First-principles data

Tl in Cu at 330 °C and −1.5 GPa / LDA (remark: positive pressure is hydrostatic tension) / binding energy between a solute atom and a vacancy 0.492 eV / solute relaxation volume 11.8 Å³ / impurity diffusion activation energy 1.80 eV / log10 of the solute diffusion coefficient in cm²/s -17.12
isolated Sn atom in bulk Cu subjected to −1.5 GPa at 250 °C / LDA (remark: positive pressure is hydrostatic tension) / binding energy between a solute atom and a vacancy 0.465 eV / attempt frequency (ν*) 3.41 THz / impurity diffusion activation energy 1.86 eV / log10 of the solute diffusion coefficient in cm²/s -19.96